compound  system  theory  remark  result
hybrid organosilica glass (SiCOH) with CH2 substituted for one in four bridging oxygens (simulation cell Si32C16O48H32)  reaction Si-O + HF → Si-F + H-O of one molecule with one Si-O bond, at one 1.62 Å bond picked for a low product, with the attacked Si bonded to 4 O, and the leaving O to 2 Si at an angle of 162° to the bond  r2SCAN on r2SCAN+rVV10 geometries  the same calculation in r2SCAN+rVV10 missed its lab check on reaction energies; the glass is a bond-switching model  product-state energy with the free molecule plus empty glass as the zero of energy (negative = more stable) -0.51 eV
gas-phase dissociation BiMe2⁺ → BiMe + CH3⁺  -  ωB97M-V//ωB97X-D3(BJ)  not checked against measurements  0 K dissociation energy 4.41 eV
clean In2O3(111), bixbyite (D5_3) structure  ligand transfer O* + CCl4 → O-CCl3* + Cl*, which hands Cl to a top In atom (originally bonded to 5 O), 1.78 nm² cell  rev-vdW-DF2//r2SCAN+rVV10  not checked against measurements; the ligand ends on another atom  reaction energy from the separated reactants to the product -2.59 eV
antipolar Pbca Hf0.5Zr0.5O2 (100) slab in vacuum (5 cation layers)  indexed on a 10.0 × 5.2 × 5.1 Å cell, Hf and Zr in alternate planes, bare  HSE06 on r2SCAN+rVV10 geometries  this method missed its lab check; the k-mesh can miss a band edge  ionisation energy from the bulk band edge (face with the higher vacuum level) 8.87 eV; ionization energy from the bulk VBM at the surface with the lower vacuum level 8.58 eV